{"compound": "tetragonal CrN", "space_group": "I4/mmm", "system": "uniaxial strain ∥ [001]: +1%", "lab value": "unstrained CrN (NaCl type): ordered moment 2.4 μB (for Cr, low temperature, neutron diffraction)", "method": "r2SCAN+rVV10", "largest on-site spin moment [μ_B]": 2.550}
{"compound": "hexagonal Mo3S8Ta", "space_group": "P-6m2", "system": "ε_biax = +4.5% in the (0001) plane", "method": "vdW-DF-cx", "DOS within ~0.4 eV of EF [states/eV per atom]": 0.201, "total energy per atom referenced to zero strain [meV/atom]": 57.92, "mean in-plane normal stress in the tension-positive convention [GPa]": 10.67}
{"compound": "trigonal Cd2STe", "space_group": "P3m1", "system": "ε_biax = +0.75% in the (0001) plane", "method": "Stillinger-Weber (force field)", "total energy per atom referenced to zero strain [meV/atom]": 0.951, "mean in-plane normal stress in the tension-positive convention [GPa]": 0.699}
{"compound": "monoclinic AlO7Si2Y", "space_group": "C2", "method": "DFT (PBEsol)", "density [g/cm³]": 3.924, "mean nearest-neighbour (NN) spacing [Å]": 1.703, "lattice parameter a [Å]": 6.509, "b lattice parameter [Å]": 8.229, "lattice constant c [Å]": 4.560, "lattice parameter β (conventional cell) [degrees]": 100.2}
{"compound": "rhombohedral Al2LuO6Y", "space_group": "R3", "system": "at the lattice parameters of LuBiAl2O6", "method": "DFT (PBE)", "mean nearest-neighbour (NN) spacing [Å]": 1.984, "⟨dNN⟩ (Y site, 6-fold coordination) [Å]": 2.360}
{"compound": "BaSrZr2O6", "space_group": "Amm2", "method": "DFT (PBEsol)", "lattice parameter a [Å]": 8.309, "b lattice parameter [Å]": 5.877, "lattice constant c [Å]": 5.894, "density [g/cm³]": 5.808, "mean nearest-neighbour (NN) spacing [Å]": 2.208, "shortest Zr–neighbor distance in the first coordination shell [Å]": 2.057}
{"compound": "trigonal CdS2Zn", "space_group": "P3m1", "system": "-3.6% axial strain along [0001] at fixed cross-section", "method": "HSE06@PBE", "calculated minimum direct band gap [eV]": 2.639}
{"compound": "trigonal HgPbSe2", "space_group": "P3m1", "method": "PBE+D3", "E_form [eV/atom]": -0.34}
{"compound": "MgCoF4", "space_group": "Cmmm", "method": "PET-OMat-S (machine-learned potential)", "V/N [Å³ per atom]": 11.7}
{"compound": "tetragonal O4TaW", "space_group": "P-421m", "system": "uniaxial strain ∥ [100]: +1.5%", "method": "r2SCAN meta-GGA", "lattice constant c [Å]": 5.679, "density [g/cm³]": 10.26, "mean nearest-neighbour (NN) spacing [Å]": 1.999, "shortest O–neighbor distance in the first coordination shell [Å]": 1.947, "distance from oxygen to the furthest atom in its first coordination sphere [Å]": 2.106, "avg. transverse strain εT [%]": -0.607}
{"compound": "rhombohedral As3Ga4Sb", "space_group": "R3m", "system": "-2.4% biaxial strain in (0001), no Poisson relaxation", "method": "GFN1-xTB (tight binding)", "total energy per atom referenced to zero strain [meV/atom]": 13.01, "mean in-plane normal stress in the tension-positive convention [GPa]": -3.626}
{"compound": "orthorhombic AlB7N8", "space_group": "Imm2", "method": "PBE+D3(BJ)", "lattice parameter a [Å]": 2.577, "b lattice parameter [Å]": 25.98, "lattice constant c [Å]": 4.532, "density [g/cm³]": 2.350, "mean nearest-neighbour (NN) spacing [Å]": 1.477, "shortest Al–neighbor distance in the first coordination shell [Å]": 1.614}